Computed values

Crystal; Space group; Case; Method; Remark; Result
HfPd₉Bi₂; P4/mmm; neutral Hf self-interstitial, cell size N_atoms = 24; rMS-RPBEl; -; electronic density of states near the Fermi level (within about 0.4 eV) 0.503 states/eV per atom
MgGd₃O; R3̄m; Ca-for-Mg substitution, site fraction 1/6; HSE; doubtful: the result may have an error that comes from the set-up or the analysis; M_tot per cell 1.462 μB
Co₄AgSe₈; I4̄m2; neutral Ag on the Co site, 26-atom simulation cell, with respect to the elemental phases; HSE; doubtful: it includes the strain energy of another functional's geometry; defect formation enthalpy ΔHf 1.8 eV
Ga₃Al₂N₂P₃; Cm; neutral Ga-site vacancy (site 2 of 3), cell size N_atoms = 30; r²SCAN; doubtful: the result may have an error that comes from the set-up or the analysis; mean radial displacement of the defect's first coordination shell (positive outward) 0.365 Å
(101̄1) BaCu₄P₂ surface; R3̄m; 3.4 Å thick; SG4; doubtful: it includes the strain energy of another functional's geometry; surface energy 1.2 J/m²
Ir₆Zn₃Al₂Ga; Cmmm; -; optB88-vdW; -; electronic density of states near the Fermi level (within about 0.4 eV) 0.278 states/eV per atom
Ca₅Ir₃O₁₂; P6̄2m; Cl-for-O substitution (4-fold site), site fraction 1/24; GGA-PBEsol; -; energy of substitution 1.5 eV
Y₂Pt₃ZnGa₄; C222; Ni-for-Pt substitution (4-fold site), site fraction 1/9; r²SCAN; -; "lattice parameter a 6.021 Å; cell parameter along the b axis 5.774 Å; lattice parameter c 10.44 Å; ⟨dNN⟩ (dopant site, 4-fold coordination) 2.410 Å; relative change in mean atomic volume -1.014 %"